Simulation summary

HISS predicts that rhombohedral GaLaPdSn (#160) (on the lattice of LaPdGaAl) has a calculated energy gap of 0.00 eV. HSE gives cubic GaIrMgRu (#216) a calculated energy gap of 0.00 eV. HSE gives rhombohedral ordered Ba0.5Ca0.5F (#166) (+0.8% uniaxial strain along [11-20]) a calculated energy gap of 0.00 eV. HISS gives orthorhombic CaLaZn4 (#44) a calculated energy gap of 0.00 eV. As measured, unstrained Mg3O8V2 (Cmce) has an optical gap of 3.85 eV (fundamental absorption boundary, optical absorption). GGA-PBEsol gives orthorhombic Mg3O8V2 (#64) (+0.5% biaxial strain in the (001) plane) a calculated energy gap of 3.34 eV. optB88-vdW gives hexagonal PdSn2Ti6 (#189) a calculated energy gap of 0.00 eV. GGA-PBEsol predicts that orthorhombic ordered Ti0.5Hf0.5 (#51) has a calculated energy gap of 0.00 eV. HSE gives orthorhombic AsBeGeP (#24) a calculated energy gap of 1.39 eV. r²SCAN+D3(BJ) gives orthorhombic S2Si (#33) a calculated energy gap of 3.49 eV. RS-DDH predicts that ScSn2TaO6 (Amm2) has a calculated energy gap of 3.50 eV. HSE gives rhombohedral BaBiO3 (+1.6% uniaxial strain along [0001]) a calculated energy gap of 0.97 eV. PBEsol+DMFT gives rhombohedral CuF6Mn (#148) (on the lattice of MnAgF6) a calculated energy gap of 3.50 eV.